compound & functional & result \\
\hline
adsorbed F atom on an isolated MoS$_{2}$ monolayer (2H polytype) with both in-plane lattice constants expanded by 2% & dielectric-dependent range-separated hybrid r2SCAN & most stable charge with Fermi level in mid gap 0.00 e; highest stable charge 1 e; lowest stable charge -1 e \\
Ag substituting for N in free-standing single-layer h-BN & rev-vdW-DF2 & most stable charge with Fermi level in mid gap 0.00 e \\
carbon-for-selenium substitution paired with a neighbouring selenium vacancy within the same selenium sublayer of free-standing 1L 2H-MoSe$_{2}$ & DFT-HSE06 & most stable charge with Fermi level in mid gap 0.00 e; highest stable charge 0.00 e; lowest stable charge -1 e \\